Compound & Symmetry & Case & Functional & Remark & E$_{surf}$ [J/m2] \\
\hline
barium phosphate (Ba$_{3}$(PO$_{4}$)$_{2}$) & R$\bar{3}$m, rhombohedral & (0001) facet & r²SCAN & - & 0.43 \\
(100) Cs$_{4}$Ta$_{3}$VN$_{8}$ surface & P$\bar{4}$, tetragonal & - & r²SCAN & may be polar & 1.41 \\